InGaZnO4 (amorphous, low density, 5.24 g/cm³), O atom (neighbours Ga at 1.90 Å (which has 4 O), Ga at 1.95 Å (4 O), Zn at 2.11 Å (4 O), In at 2.27 Å (6 O)), pristine, quenched model 6, 1 eV broadening, energies calibrated against the measured ZnO peak by r2SCAN with half a core hole (remark: such values missed their lab check; a learned potential made the glass) -> oxygen K-edge XAS onset (0.25 Mb cross-section threshold) 532.82 eV, E_centroid (O K-edge XAS, 528–548 eV) 538.70 eV, E_peak of the O K-edge absorption (single peak) 536.8 eV
amorphous In-Zn-O with In:Zn = 5:1, O atom (neighbours In at 2.07 Å (which has 5 O), In at 2.10 Å (6 O), In at 2.20 Å (6 O)), quenched configuration 2, free of defects, after an energy-lowering rearrangement, broadening width 1 eV, measured ZnO peak used as the energy calibration standard by r2SCAN with half a core hole (remark: such values missed their lab check; a learned potential made the glass) -> oxygen K-edge XAS onset (0.25 Mb cross-section threshold) 530.91 eV, E_centroid (O K-edge XAS, 528–548 eV) 538.29 eV, 1st peak energy in O K-XANES (of 4 peaks) 533.2 eV, energy of the 2nd of 4 peaks in the O K-edge XANES 535.4 eV, E_peak (O K-edge absorption, peak 3 of 4) 537.6 eV, photon energy of the 4th of 4 absorption maxima at the oxygen K edge 546.9 eV
non-crystalline In–Ga–Zn oxide with [In]:[Ga]:[Zn] = 2:1:3, O atom (neighbours Zn at 1.90 Å (which has 4 O), Zn at 1.98 Å (4 O), Zn at 2.00 Å (4 O), Ga at 2.11 Å (5 O)), pristine, quenched model 3, 1 eV broadening, energies calibrated against the measured ZnO peak by LAK with a full core hole on r2SCAN geometries (remark: such values missed their lab check; a learned potential made the glass) -> oxygen K-edge XAS onset (0.25 Mb cross-section threshold) 531.91 eV, E_centroid (O K-edge XAS, 528–548 eV) 538.75 eV, 1st peak energy in O K-XANES (of 3 peaks) 534.7 eV, energy of the 2nd of 3 peaks in the O K-edge XANES 537.9 eV, E_peak (O K-edge absorption, peak 3 of 3) 544.0 eV
amorphous In-Ga-Zn oxide (In:Ga:Zn = 2:1:2), O atom (neighbours Ga at 1.87 Å (which has 4 O), In at 2.08 Å (5 O), In at 2.19 Å (6 O); 3.76 Å from the defect) at an O vacancy (charge 0; the missing O was bonded to 2 In, 1 Ga and 1 Zn; nearest metals Zn at 1.5 Å, Ga at 1.6 Å, In at 2.7 Å, In at 2.7 Å and Zn at 3.2 Å), 1 eV broadening, energy scale calibrated to ZnO's measured peak by r2SCAN with half a core hole (remark: such values missed their lab check; a learned potential made the glass) -> oxygen K-edge XAS onset (0.25 Mb cross-section threshold) 531.64 eV, E_centroid (O K-edge XAS, 528–548 eV) 538.51 eV, 1st peak energy in O K-XANES (of 3 peaks) 533.5 eV, energy of the 2nd of 3 peaks in the O K-edge XANES 537.8 eV, E_peak (O K-edge absorption, peak 3 of 3) 546.3 eV
amorphous Ga-Zn-O with Ga:Zn = 2:1, O atom (neighbours Ga at 1.91 Å (which has 4 O), Ga at 1.97 Å (4 O), Ga at 2.09 Å (5 O), Zn at 2.25 Å (4 O); 2.0 Å from the defect) at an O vacancy (charge +2; the missing O was bonded to 2 Ga and 1 Zn; nearest metals Zn at 1.9 Å, Ga at 1.9 Å, Ga at 3.0 Å, Zn at 3.3 Å and Ga at 3.5 Å), convolved with a 1 eV broadening function, energies calibrated on the observed peak of ZnO by r2SCAN with a full core hole (remark: such values missed their lab check; a learned potential made the glass) -> oxygen K-edge XAS onset (0.25 Mb cross-section threshold) 532.24 eV, E_centroid (O K-edge XAS, 528–548 eV) 538.52 eV, 1st peak energy in O K-XANES (of 2 peaks) 534.2 eV, energy of the 2nd of 2 peaks in the O K-edge XANES 537.8 eV
amorphous In-Zn-O with In:Zn = 1:2, O atom (of a hydroxyl; neighbours In at 2.12 Å (which has 6 O), In at 2.14 Å (6 O); H at 0.978 Å; 0.98 Å from the defect) at interstitial H (charge +1; as a hydroxyl; nearest metals Zn at 2.3 Å, In at 2.5 Å, In at 2.6 Å, In at 2.8 Å and In at 2.9 Å), convolved with a 1 eV broadening function, energies calibrated on the observed peak of ZnO by r2SCAN with half a core hole (remark: such values missed their lab check; a learned potential made the glass) -> oxygen K-edge XAS onset (0.25 Mb cross-section threshold) 533.01 eV, E_centroid (O K-edge XAS, 528–548 eV) 539.97 eV, 1st peak energy in O K-XANES (of 2 peaks) 534.5 eV, energy of the 2nd of 2 peaks in the O K-edge XANES 540.4 eV
non-crystalline In–Ga–Zn oxide with [In]:[Ga]:[Zn] = 1:4:1, O atom (neighbours Ga at 1.92 Å (which has 6 O), Ga at 2.04 Å (5 O), In at 2.12 Å (6 O), In at 2.28 Å (6 O)), pristine, quenched model 8, 1 eV broadening, energies calibrated against the measured ZnO peak by LAK with a full core hole on r2SCAN geometries (remark: such values missed their lab check; a learned potential made the glass) -> oxygen K-edge XAS onset (0.25 Mb cross-section threshold) 532.60 eV, E_centroid (O K-edge XAS, 528–548 eV) 538.80 eV, 1st peak energy in O K-XANES (of 3 peaks) 534.3 eV, energy of the 2nd of 3 peaks in the O K-edge XANES 538.5 eV, E_peak (O K-edge absorption, peak 3 of 3) 540.5 eV
non-crystalline In–Ga–Zn oxide with [In]:[Ga]:[Zn] = 3:2:1, O atom (neighbours Zn at 1.99 Å (which has 4 O), In at 2.16 Å (5 O), In at 2.17 Å (6 O), In at 2.46 Å (3 O); 2.4 Å from the defect) at an O vacancy (charge 0; the missing O was bonded to 3 In and 1 Ga; nearest metals In at 1.4 Å, Ga at 2.1 Å, In at 2.3 Å, In at 2.6 Å and Zn at 3.3 Å), convolved with a 1 eV broadening function, energies calibrated on the observed peak of ZnO by r2SCAN with half a core hole (remark: such values missed their lab check; a learned potential made the glass; it may ionize in a larger cell) -> oxygen K-edge XAS onset (0.25 Mb cross-section threshold) 531.08 eV, E_centroid (O K-edge XAS, 528–548 eV) 537.99 eV, 1st peak energy in O K-XANES (of 2 peaks) 533.7 eV, energy of the 2nd of 2 peaks in the O K-edge XANES 538.5 eV
amorphous In-Ga-O with In:Ga = 1:2, O atom (neighbours Ga at 1.91 Å (which has 4 O), Ga at 1.93 Å (5 O), In at 2.05 Å (5 O); 1.44 Å from the defect) at an O vacancy (charge +2; the missing O was bonded to 1 In and 2 Ga; nearest metals Ga at 1.7 Å, Ga at 2.0 Å, In at 2.5 Å, Ga at 3.0 Å and Ga at 3.0 Å), convolved with a 1 eV broadening function, energies calibrated on the observed peak of ZnO by r2SCAN with a full core hole (remark: such values missed their lab check; a learned potential made the glass) -> oxygen K-edge XAS onset (0.25 Mb cross-section threshold) 532.27 eV, E_centroid (O K-edge XAS, 528–548 eV) 538.63 eV, 1st peak energy in O K-XANES (of 4 peaks) 534.4 eV, energy of the 2nd of 4 peaks in the O K-edge XANES 536.7 eV, E_peak (O K-edge absorption, peak 3 of 4) 539.2 eV, photon energy of the 4th of 4 absorption maxima at the oxygen K edge 546.2 eV
amorphous Ga-Zn-O with Ga:Zn = 1:2, O atom (neighbours Ga at 1.78 Å (which has 4 O), Ga at 1.80 Å (4 O), Zn at 2.44 Å (5 O)), quenched configuration 7, free of defects, after an energy-lowering rearrangement, broadening width 1 eV, measured ZnO peak used as the energy calibration standard by r2SCAN with half a core hole (remark: such values missed their lab check; a learned potential made the glass) -> oxygen K-edge XAS onset (0.25 Mb cross-section threshold) 531.80 eV, E_centroid (O K-edge XAS, 528–548 eV) 538.92 eV, 1st peak energy in O K-XANES (of 2 peaks) 536.5 eV, energy of the 2nd of 2 peaks in the O K-edge XANES 540.6 eV
amorphous Ga-Zn oxide (Ga:Zn = 1:5), O atom (of a hydroxyl; neighbours Zn at 1.99 Å (which has 4 O), Zn at 2.00 Å (5 O), Zn at 2.07 Å (5 O); H at 1.008 Å; 1.01 Å from the defect) at interstitial H (charge +1; as a hydroxyl; nearest metals Zn at 2.4 Å, Zn at 2.5 Å, Zn at 2.5 Å, Zn at 2.6 Å and Zn at 2.8 Å), 1 eV broadening, energy scale calibrated to ZnO's measured peak by r2SCAN with half a core hole (remark: such values missed their lab check; a learned potential made the glass; includes a lasting rearrangement of the glass) -> oxygen K-edge XAS onset (0.25 Mb cross-section threshold) 533.82 eV, E_centroid (O K-edge XAS, 528–548 eV) 540.68 eV, 1st peak energy in O K-XANES (of 3 peaks) 536.0 eV, energy of the 2nd of 3 peaks in the O K-edge XANES 539.4 eV, E_peak (O K-edge absorption, peak 3 of 3) 542.2 eV
amorphous In-Ga-O with In:Ga = 2:1, O atom (neighbours Ga at 2.03 Å (which has 6 O), In at 2.06 Å (6 O), In at 2.14 Å (6 O), In at 2.65 Å (6 O)), pristine, quenched model 3, 1 eV broadening, energies calibrated against the measured ZnO peak by r2SCAN with half a core hole (remark: such values missed their lab check; a learned potential made the glass) -> oxygen K-edge XAS onset (0.25 Mb cross-section threshold) 531.44 eV, E_centroid (O K-edge XAS, 528–548 eV) 538.54 eV, 1st peak energy in O K-XANES (of 3 peaks) 533.1 eV, energy of the 2nd of 3 peaks in the O K-edge XANES 535.5 eV, E_peak (O K-edge absorption, peak 3 of 3) 538.4 eV
amorphous Ga-Zn-O with Ga:Zn = 5:1, O atom (neighbours Ga at 1.89 Å (which has 4 O), Ga at 1.92 Å (5 O), Ga at 1.94 Å (5 O)), pristine, quenched model 7, 1 eV broadening, energies calibrated against the measured ZnO peak by r2SCAN with half a core hole (remark: such values missed their lab check; a learned potential made the glass) -> oxygen K-edge XAS onset (0.25 Mb cross-section threshold) 532.81 eV, E_centroid (O K-edge XAS, 528–548 eV) 539.28 eV, 1st peak energy in O K-XANES (of 3 peaks) 534.5 eV, energy of the 2nd of 3 peaks in the O K-edge XANES 539.7 eV, E_peak (O K-edge absorption, peak 3 of 3) 545.1 eV
amorphous In-Ga-Zn oxide (In:Ga:Zn = 1:3:6), O atom (neighbours Zn at 1.92 Å (which has 4 O), Ga at 1.94 Å (5 O), Zn at 1.96 Å (4 O), Zn at 2.09 Å (4 O)), defect-free, quenched sample 7, 1 eV broadening, energy scale calibrated to ZnO's measured peak by LAK with a full core hole on r2SCAN geometries (remark: such values missed their lab check; a learned potential made the glass) -> oxygen K-edge XAS onset (0.25 Mb cross-section threshold) 532.01 eV, E_centroid (O K-edge XAS, 528–548 eV) 539.11 eV, 1st peak energy in O K-XANES (of 4 peaks) 535.1 eV, energy of the 2nd of 4 peaks in the O K-edge XANES 537.1 eV, E_peak (O K-edge absorption, peak 3 of 4) 539.8 eV, photon energy of the 4th of 4 absorption maxima at the oxygen K edge 543.7 eV
amorphous In-Zn-O with In:Zn = 1:3, O atom (neighbours Zn at 1.99 Å (which has 4 O), Zn at 2.00 Å (4 O), Zn at 2.06 Å (4 O), In at 2.20 Å (4 O); 2.74 Å from the defect) at an O vacancy (charge +2; the missing O was bonded to 1 In and 3 Zn; nearest metals Zn at 2.3 Å, Zn at 2.3 Å, Zn at 2.5 Å, In at 2.5 Å and Zn at 3.1 Å), convolved with a 1 eV broadening function, energies calibrated on the observed peak of ZnO by LAK with a full core hole on r2SCAN geometries (remark: such values missed their lab check; a learned potential made the glass; includes a lasting rearrangement of the glass) -> oxygen K-edge XAS onset (0.25 Mb cross-section threshold) 531.44 eV, E_centroid (O K-edge XAS, 528–548 eV) 538.38 eV, 1st peak energy in O K-XANES (of 3 peaks) 533.0 eV, energy of the 2nd of 3 peaks in the O K-edge XANES 536.6 eV, E_peak (O K-edge absorption, peak 3 of 3) 541.3 eV
amorphous Ga-Zn oxide (Ga:Zn = 1:1), O atom (neighbours Ga at 1.80 Å (which has 4 O), Zn at 1.91 Å (4 O), Zn at 1.91 Å (4 O); 3.32 Å from the defect) at an O vacancy (charge +2; the missing O was bonded to 1 Ga and 2 Zn; nearest metals Zn at 2.5 Å, Zn at 2.5 Å, Ga at 2.8 Å, Ga at 3.1 Å and Ga at 3.4 Å), 1 eV broadening, energy scale calibrated to ZnO's measured peak by r2SCAN with a full core hole (remark: such values missed their lab check; a learned potential made the glass; includes a lasting rearrangement of the glass) -> oxygen K-edge XAS onset (0.25 Mb cross-section threshold) 532.14 eV, E_centroid (O K-edge XAS, 528–548 eV) 538.60 eV, 1st peak energy in O K-XANES (of 3 peaks) 535.0 eV, energy of the 2nd of 3 peaks in the O K-edge XANES 537.8 eV, E_peak (O K-edge absorption, peak 3 of 3) 543.0 eV